Computed values

| Compound | Case | Theory | Remark | Polar displacement parallel to a averaged over titanium sites [Å] | Average polar displacement of Ti along b [Å] | Average polar displacement of Ti along c [Å] |
|---|---|---|---|---|---|---|
| Ca-doped BaTiO3 perovskite (3 Ca replacing Ba per 8 f.u.) | stress-free Pmm2 phase, one quasi-random configuration, a ≤ b ≤ c in the pseudocubic frame | DFT-PBEsol | not checked against measurements; the perovskite cell's tilts and polarity may come from its cation order; includes local shifts around the defects | 0.000 | 0.000 | 0.212 |